formula  symmetry  method  result
NaSnSbBr6  P4_2nm  r²SCAN+rVV10  electrons per atom (filled shells, Sn 5s) 1.9; band centre from the valence band top (filled shells, Sn 5s) -5.27 eV; electrons per atom (filled shells, Sn 5p) 1.4; electrons per atom (filled shells, Sb 5s) 2.0; band centre from the valence band top (filled shells, Sb 5s) -8.23 eV; electrons per atom (filled shells, Sb 5p) 2.1
TiPdPtZn  I-4m2  r²SCAN  electrons per atom (filled shells, Ti 3d) 2.9; band centre from the Fermi level (filled shells, Ti 3d) -2.70 eV; electrons per atom (filled shells, Pd 4d) 9.3; band centre from the Fermi level (filled shells, Pd 4d) -4.11 eV; electrons per atom (filled shells, Pt 5d) 9.0; band centre from the Fermi level (filled shells, Pt 5d) -4.26 eV
SrAcB12  Fm-3m  r²SCAN  electrons per atom (filled shells, Ac 6d) 1.7; band centre from the Fermi level (filled shells, Ac 6d) -5.32 eV; electrons per atom (filled shells, Ac 5f) 0.5; band centre from the Fermi level (filled shells, Ac 5f) -4.78 eV; electrons per atom (filled shells, B 2p) 2.5; band centre from the Fermi level (filled shells, B 2p) -5.57 eV
Ba3AlO4F  Pnma  r²SCAN  electrons per atom (filled shells, F 2p) 5.8; band centre from the valence band top (filled shells, F 2p) -3.53 eV